[r2SCAN meta-GGA] MgAuZn2 (F-43m, no. 216), (311)-oriented surface: surface energy = 0.81 J/m²
[r2SCAN meta-GGA] Rh2O3(II), (001)-oriented surface: surface energy = 1.89 J/m²
[r2SCAN meta-GGA] B2 CoAl (Pm-3m), (110) surface: surface energy = 2.39 J/m²
[r2SCAN meta-GGA] K4ZnGa12P10 (I-43m, no. 217), (211)-oriented surface (remark: may be polar): surface energy = 0.82 J/m²
[r2SCAN meta-GGA] Ga2Te (P4_2/ncm, no. 138), (001)-oriented surface: surface energy = 0.61 J/m²
[r2SCAN meta-GGA] BaMg4SnBi2 (R-3m, no. 166), (0001)-oriented surface: surface energy = 0.53 J/m²
[DFT (PBEsol)] fluorite-type CuAl2, (111)-oriented surface: surface energy = 1.42 J/m²
[r2SCAN+rVV10] Sn3Te2Se (P3m1, no. 156), (01-12)-oriented surface (remark: may be polar): surface energy = 0.41 J/m²
[r2SCAN+rVV10] AgCuSnTe3 (P2_1/m, no. 11), (101)-oriented surface (remark: perhaps lowered by a distortion): surface energy = 0.42 J/m²
[r2SCAN meta-GGA] GaAl4As5 (I-4, no. 82), (210)-oriented surface: surface energy = 0.83 J/m²
[r2SCAN+U] V2SiO4 (Fd-3m, no. 227), (111)-oriented surface: surface energy = 2.08 J/m²
[r2SCAN meta-GGA] SrOs3RhB4 (I-4), (100) surface: surface energy = 1.96 J/m²
[r2SCAN meta-GGA] GeSb2Te (R3m), (11-20) surface: surface energy = 0.56 J/m²
[r2SCAN+rVV10] Au3TaTe4 (P-43m), (100) surface: surface energy = 0.44 J/m²
[r2SCAN+rVV10] HgBeTe2 (I-42d, no. 122), (103)-oriented surface: surface energy = 0.51 J/m²
[r2SCAN+rVV10] PrN (R3m, no. 160), (12-32)-oriented surface: surface energy = 1.43 J/m²
[r2SCAN meta-GGA] SrPt4P6 (C2/c), (110) surface (remark: may be polar): surface energy = 1.36 J/m²
[r2SCAN meta-GGA] Zr3NiAl2N (Fd-3m, no. 227), (111)-oriented surface, no spin: surface energy = 2.01 J/m²
[r2SCAN meta-GGA] Pt5AsSe3 (Pc), (001) surface: surface energy = 0.76 J/m²
[DFT (PBEsol)] C40 NbSi2 (P6_222, no. 180), (10-12)-oriented surface: surface energy = 2.46 J/m²
[DFT (PBEsol)] BaAg9 (C2/m, no. 12), (10-2)-oriented surface (remark: perhaps lowered by a distortion): surface energy = 0.78 J/m²
[r2SCAN+U+rVV10] Ca5MnCl12 (C2/m, no. 12), (10-2)-oriented surface: surface energy = 0.32 J/m²
[r2SCAN meta-GGA] PtSnO4 (P2/m, no. 10), (101)-oriented surface: surface energy = 1.27 J/m²
[r2SCAN meta-GGA] Cs2RbHf3Ge3SbO16 (Cmc2_1, no. 36), (110)-oriented surface: surface energy = 0.77 J/m²